| Formula | Space group | Case | Functional | Remark | Result |
|---|---|---|---|---|---|
| Sc₂PtZn | Fm3̄m | (110) surface plane, 9.3 Å film | LDA | - | electronic DOS in a window of about ±0.2 eV centered on the Fermi energy 0.784 states/eV per atom |
| LaPd₂Si₂ | I4/mmm | (100) surface plane, 6.5 Å film | GGA-PBE | - | electronic DOS in a window of about ±0.2 eV centered on the Fermi energy 0.912 states/eV per atom |
| KNi₂Se₂ | I4/mmm | - | GGA-PBEsol | - | electronic DOS in a window of about ±0.2 eV centered on the Fermi energy 1.064 states/eV per atom |
| Fe₄Ni | - | (001)-cut slab, about 7 Å thick, with Mn for the outermost Fe | GGA-PBEsol | - | electronic DOS in a window of about ±0.2 eV centered on the Fermi energy 2.018 states/eV per atom; near-EF spin polarization -5.14 %; maximum site-projected spin moment 2.709 μB |
| NaAlGe | P4/nmm | (100) surface, 8.4 Å film | GGA-PBE | doubtful | electronic DOS in a window of about ±0.2 eV centered on the Fermi energy 0.118 states/eV per atom |
| TiVSnS₆ | Cm | - | PBE+D3(BJ) | - | electronic DOS in a window of about ±0.2 eV centered on the Fermi energy 0.399 states/eV per atom; near-EF spin polarization 36.54 %; maximum site-projected spin moment 0.649 μB |
| TiPtSi₂ | Pmn2₁ | (100) surface plane, 7.1 Å film | GGA-PBE | - | electronic DOS in a window of about ±0.2 eV centered on the Fermi energy 0.618 states/eV per atom |
| YAlSi | Cmcm | (100) surface plane, 8.0 Å film | r²SCAN | - | electronic DOS in a window of about ±0.2 eV centered on the Fermi energy 0.437 states/eV per atom |
| Nb₃Mo₄ | C2/m | (110) surface plane, 9.2 Å film | GGA-PBEsol | - | electronic DOS in a window of about ±0.2 eV centered on the Fermi energy 1.030 states/eV per atom |
| YPtCd | - | (110)-cut slab, about 8 Å thick | GGA-PBEsol | - | electronic DOS in a window of about ±0.2 eV centered on the Fermi energy 0.642 states/eV per atom |
| Mo₃Se₄ | R3̄m | 2D sheet, 1 layer | PBE+D3(BJ) | - | electronic DOS in a window of about ±0.2 eV centered on the Fermi energy 0.581 states/eV per atom |
| MoSi2-type Au₂Al | I4/mmm | (001) surface plane, 8.7 Å film | GGA-PBEsol | - | electronic DOS in a window of about ±0.2 eV centered on the Fermi energy 0.333 states/eV per atom |